First-principles data

According to hybrid DFT (HSE06), K₃Lu(O₂)₃ (space group R32) has a formation enthalpy of -1.32 eV atom⁻¹.
At the r2SCAN+U+rVV10 level, Fr2MnFeCl6 (space group P-3m1) shows a formation enthalpy of -1.83 eV atom⁻¹.